Formula & Symmetry & Theory & Result \\
\hline
Mo$_{2}$N & R-3m, no. 166 & r²SCAN & average Bader volume per Mo atom 13.5 Å3; average Bader volume per N atom 8.8 Å3 \\
Sr$_{6}$PdN & C2/m, no. 12 & r2SCAN+rVV10 & 46 component of the elastic stiffness tensor in Voigt notation -2.8 GPa \\